DFT results

| formula | case | functional | largest Cl-W-F angle [degrees] | smallest F-W-F angle [degrees] | largest F-W-F angle [degrees] |
|---|---|---|---|---|---|
| gaseous WF3Cl3 | name: trichlorotrifluorotungsten | ωB97X-D3(BJ) | 180 | 89 | 178 |